DFT results

low-density amorphous InGaZnO4 (4.75 g/cm³), metal with a share of the trapped electrons at interstitial H (charge -1; with two electrons trapped on metals) by LAK on r2SCAN geometries (remark: such values missed their lab check, which had only other elements; a learned potential made the glass; some sites may ionize in a larger cell; some sites include a lasting rearrangement of the glass; most sites are probably less stable than at charge +1) => size of the quadrupole coupling C_Q of ¹¹⁵In (mean over the 6 sites where it's bonded to 4 O) 284 MHz, size of the quadrupole coupling C_Q of ¹¹⁵In (mean over the 3 sites where it's bonded to 5 O) 243 MHz